[MACE-MPA-0+D3(BJ) (machine-learned potential)] Zn2SnGeO6 (R3, #146), neutral Sn vacancy, 40-atom cell, chemical potentials of the pure elements: formation energy E_f = 8.95 eV
[DFT-PBEsol] (001) W2MoSi6 surface (C222, #21), 19.9 Å slab (remark: doubtful: it includes the strain energy of another functional's geometry): surface energy per unit area = 2.33 J m⁻²
[DFT-r2SCAN] TaWMoP3 (P3m1, #156): a-axis length = 3.256 Å, c = 9.710 Å
[PW91] CsK3IBr3 (Pm-3m): calculated max. energy gap near E_F = 4.128 eV, calculated energy of the lowest unoccupied state relative to the highest occupied state = 4.128 eV
[DFT-PBEsol] Pb4S3O, 2D sheet: EA = 3.01 eV
[DFT-PBEsol] Sn3Ge3N8 (P-6, #174), C at the N position (next to 1 Ge and 2 Sn), sublattice concentration 1/16: total spin moment per cell = 1 μ_B, largest atomic spin magnetic moment = 0.368 μ_B
[r²SCAN+rVV10] Mg4I3Br5, S at the I position (site 2 of 3) in a sheet, doped with 16.7% sulfur: EA = 5.72 eV
[HSE06@PBE] Mg2Ge2C2SeS (Fmm2, #42): calculated E_gap = 1.23 eV